{"compound": "intermetallic Rh₇Sn₃", "space_group": "C2/m, monoclinic", "system": "at 9 GPa", "method": "DFT-r2SCAN", "distance from Rh to its farthest first-shell neighbor [angstrom]": 2.884, "volume change [%]": -3.834}
{"compound": "intermetallic Au₂Cu₃NiGa₂", "space_group": "Amm2, orthorhombic", "method": "DFT-r2SCAN", "bulk modulus B [GPa]": 150}
{"compound": "CePt", "space_group": "Cmcm", "system": "+2.4% uniaxial strain along [100]", "method": "DFT-PBEsol", "distance from Pt to its farthest first-shell neighbor [angstrom]": 3.180, "mean lateral strain ε_lat [%]": -0.883}
{"compound": "HgAsSb", "space_group": "P3m1", "system": "+1% biaxial strain in the (0001) plane", "method": "DFT-PBEsol", "calculated band gap [eV]": 0.00}
{"compound": "ScTaO₄ (scandium tantalum oxide)", "space_group": "Cmmm, orthorhombic", "method": "rSCAN", "hole effective mass (harmonic mean over directions) [m_e]": 2.077}
{"compound": "FeSbTe", "space_group": "P2₁/c, monoclinic", "system": "+0.75% uniaxial strain along [100]", "method": "DFT-HSE06", "calculated minimum vertical band gap [eV]": 1.048, "hole effective mass (harmonic mean over directions) [m_e]": 0.436, "strain energy [meV/atom]": 0.686, "longitudinal stress in uniaxial tension (+) or compression (−) [GPa]": 1.530}
{"compound": "BaSrCu₃O₅ (barium strontium copper oxide)", "space_group": "C2/m, monoclinic", "system": "C2/m order with 100% unlike pairs", "method": "DFT-r2SCAN", "ΔE_f [eV atom⁻¹]": -1.65}
{"compound": "ordered Zn₁.₅Cd₀.₅GaNO₂", "space_group": "P1, triclinic", "method": "GLLB-SC", "hole effective mass (harmonic mean over directions) [m_e]": 0.706}